Simulation summary

According to DFT (r2SCAN), scheelite-type silver pertechnetate has a density ρ of 5.52 g/cc, an energy relative to the most stable decomposition products of -155 meV atom⁻¹ and an atomisation energy per atom of 4.63 eV per atom.
According to DFT (r2SCAN), GaThSbO6 in P312 has an a-axis lattice thermal conductivity at 300 K (r2SCAN, phonon BTE) of 9.93 W/(m K), a phonon thermal conductivity along b at 300 K from r²SCAN Boltzmann transport calculations of 9.93 W/(m K), a lattice contribution to the c-axis thermal conductivity at 300 K from Boltzmann transport theory at the r2SCAN level of 10.05 W/(m K), a r2SCAN BTE mean free path Λ50 at 50% thermal conductivity accumulation at 300 K of 59.3 nm, a directionally averaged lattice thermal conductivity κl at 300 K for a monoisotopic composition (Peierls–Boltzmann equation, r2SCAN) of 9.99 W/(m K) and a τ_4ph⁻¹/τ_tot⁻¹ for heat-carrying modes (r2SCAN-BTE, T = 300 K) of 2.6 %.
At the evGW0 from r²SCAN level, K2NiF4-type dicalcium germanate in I4/mmm, tetragonal shows a lowest direct quasiparticle bandgap at the evGW₀ level of 7.02 eV.
At the DFT (r2SCAN) level, GdNi7O12 in Im-3, cubic shows a cell volume per atom of 9.2 A^3/atom.
At the DFT (r2SCAN) level, B2 ScPd shows a bulk modulus of 122 GPa.
At the DFT (r2SCAN) level, FeCoB2 in Pmc2_1, orthorhombic shows a theoretical energy band gap of 0.00 eV.
At the r²SCAN+rVV10 level, Sb4As3 in R-3m, rhombohedral shows a spin polarization P of the electric current (P < 0 for minority spin) of 0.00 %, a √⟨v_F²⟩ of 6.81 10⁵ m/s, a min. plasma freq. over all directions of 2.01 eV, a ρλ figure of merit of 83.7 10⁻¹⁶ Ω m², a resistivity–mean free path product along the most favorable axis of 75.2 10⁻¹⁶ Ω m² and a (ρλ)_max (worst axis) of 88.8 10⁻¹⁶ Ω m².
At the strained cells' stresses (r²SCAN+rVV10) level, ordered Ga0.5Al0.5Sb in I-42d, tetragonal shows a longitudinal elastic stiffness given to AMSET of 101 GPa.
According to Boltzmann equation in the hybrid HSE06, Zn2NiSeO6 in C2/c, monoclinic (remark: without scattering by spins) has a κph anisotropy ratio (max/min, 300 K, HSE06-BTE) of 1.40, a smallest principal value of the HSE06 BTE lattice thermal conductivity tensor at 300 K of 10.34 W/(m K), a HSE06-BTE ⟨κl⟩ at 300 K of 12.75 W/(m K) and a κl,avg (HSE06, T = 300 K, grain size 20 nm) of 2.97 W/(m K).
According to DFT (r2SCAN), CaMgGe2O6 in C2/c, monoclinic has a density ρ of 4.28 g/cc, an energy relative to the most stable decomposition products of -18 meV atom⁻¹ and an atomisation energy per atom of 5.32 eV per atom.
At the Boltzmann equation in r²SCAN level, Ba5Nb4O15 in P-3m1 shows a ratio of coherence conductivity κc to total lattice thermal conductivity κL at 300 K (BTE with the r2SCAN functional) of 19.65 %, a lattice thermal conductivity anisotropy ratio κ_max/κ_min at 300 K (BTE, r2SCAN) of 1.44, a minimum over directions of the r2SCAN lattice thermal conductivity (LTC) at 300 K of 2.04 W/(m K), a r2SCAN BTE mode-averaged phonon linewidth normalized by frequency at 300 K of 2.77 % and a directionally averaged lattice thermal conductivity κL at 300 K from the r2SCAN phonon BTE of 2.63 W/(m K).
According to r²SCAN+U, ZnCoFe4O8 in F-43m, cubic has a mean free path at which the normalized cumulative κph reaches 0.5 at 300 K in r²SCAN+U BTE calculations of 185.3 nm and a four-phonon contribution to the total scattering rate of heat-carrying phonons at 300 K (BTE, r2SCAN+U) of 4.8 %.
According to TASK, AgInSiSe4 in I-4, tetragonal has a theoretical offset of the lowest direct gap above the band gap from the TASK meta-GGA of 0.07 eV.
According to DFT (r2SCAN), Lu6WO12 in R-3, rhombohedral has a density ρ of 9.67 g/cc, an energy relative to the most stable decomposition products of -9 meV atom⁻¹ and an atomisation energy per atom of 7.13 eV per atom.
At the r²SCAN+rVV10 level, SrZnBi2 in Cmcm, orthorhombic shows a cell volume per atom of 28.9 A^3/atom.
According to the bands' velocities (r²SCAN, with PBEsol's spin-orbit correction), TaMo3 in Fm-3m has a ħω_p (r2SCAN, incl. any SOC correction) of 7.10 eV.